{"formula": "monoclinic Au8Cu3", "sg": "C2/m, monoclinic", "xc": "r²SCAN", "ε″ (interband, 3 eV)": 6.9, "ε″ (interband, 5 eV)": 4.8}
{"formula": "cubic potassium telluride", "sg": "Fm-3m, cubic", "xc": "r2SCAN + spin-orbit coupling", "SOC-corrected r2SCAN band gap [eV]": 2.44}